First-principles data

crystal & symmetry & theory & net moment [μB/atom] \\
\hline
Rh$_3$Th & No. 221 & PBEsol & 0.0 \\
Ni$_2$PbSc & No. 225 & r2SCAN & 0.0 \\
FNSrZn & No. 13 & r2SCAN & 0.0 \\
Na2ZnO2 & P21/c & r2SCAN & 0.0 \\
FeIr3 & P4/mmm & r2SCAN & 0.0 \\
La$_4$O$_5$Te & No. 119 & HSE06 & 0.0 \\
CTiV$_2$ & No. 139 & PBE & 0.0 \\
FH$_2$HgN & No. 51 & HSE06+D3 & 0.0 \\
Na$_2$O$_7$P$_2$Pd & No. 44 & r2SCAN+rVV10 & 0.0 \\
O$_2$Si & No. 191 & HSE06 & 0.0 \\
Al$_2$CTe & No. 122 & HSE06 & 0.0 \\
As$_2$Cs$_2$N & No. 69 & PBE & 0.0 \\
IO$_2$PbSb & No. 63 & r2SCAN+rVV10 & 0.0 \\
Cl$_{12}$HgInY$_3$ & No. 12 & r2SCAN+rVV10 & 0.0 \\
Sr4PbSn & P21/m & r2SCAN+rVV10 & 0.0 \\
Al$_3$Li$_{12}$Sn$_2$Zn$_3$ & No. 44 & PBEsol & 0.0 \\
NaP$_2$S$_6$Sb & No. 7 & r2SCAN & 0.0 \\
PPtSc & No. 62 & r2SCAN & 0.0 \\
CuLi$_4$O$_5$Sb & No. 12 & r2SCAN & 0.0 \\
Au$_2$LaSi$_2$ & No. 139 & r2SCAN+rVV10 & 0.0 \\
BiCrS3 & R3c & r2SCAN+rVV10 & 0.6 \\
F$_5$S$_3$Sb & No. 1 & r2SCAN+D4 & 0.0 \\
Al$_2$Nb$_5$WZr$_4$ & No. 38 & r2SCAN & 0.0 \\
Hf$_2$O$_6$RaSr & No. 65 & r2SCAN & 0.0 \\